Calculated properties

(101)-oriented Sn8ScFe7Cu16Se32 surface in I-42m; DFT-r2SCAN; surface energy per unit area: 0.48 J m⁻²
Al3Hf5N in P63/mcm; PBEsol, harmonic; lowest non-acoustic phonon frequency at Γ using the PBEsol functional (negative values denote imaginary modes): -15 cm⁻¹; ω_max(Γ) (PBEsol, no NAC): 588 cm⁻¹; lowest phonon frequency at cell-doubling q-points (PBEsol, negative if imaginary): 18 cm⁻¹; most negative phonon frequency (PBEsol, 0 if no imaginary modes): -15 cm⁻¹; upper edge of the PBEsol phonon spectrum: 588 cm⁻¹
Ti8CN2 in C2/m, dilute Si impurity; DFT-r2SCAN; Si solution enthalpy: 0.86 eV; enthalpy of solution of Si at saturation: 3.00 eV; lattice volume change per dissolved silicon atom: 8.2 Å³
RaSrTi2O6 in P4/mmm; DFT-HSE06; total magnetic moment per atom: 0.00 μ_B/atom